DFT results

According to DFT-LDA, Ca3P2 (P-3m1) (-2% uniaxial strain along [11-20]) has a hole effective mass mh* harmonically averaged over directions of 0.489 m₀, an energy difference ΔE with respect to the unstrained lattice of 1.328 meV per atom and a σ_uniaxial (tensile > 0) of -0.792 GPa. At the MACE-MPA-0 (machine-learned potential) level, TaNbN2 (Imm2) shows an enthalpy of formation of -0.99 eV per atom. At the CHGNet 0.3.0 (machine-learned potential) level, Cu2InGaSe4 (I-4) (ε_biax = -3% in the (001) plane) shows an energy difference ΔE with respect to the unstrained lattice of 2.937 meV per atom and an avg. in-plane stress (+ = tension) of -0.635 GPa. At the GGA-PBE level, Sc2AlGaO6 (Cm) (-1.2% biaxial strain in the (010) plane) shows an electron effective mass m* of 0.54 m₀.